Formula; Space group; System; Functional; Remark; Minimum optical phonon frequency ω_min at the Γ point (imaginary modes negative) [cm⁻¹]
BaCrNiAs2; No. 119; 8 GPa; r2SCAN meta-GGA; doubtful; 107.1
BeCuGaS3; No. 8; lattice parameters set to BeCuGaSe3 values; HSE06 hybrid DFT; -; 43.57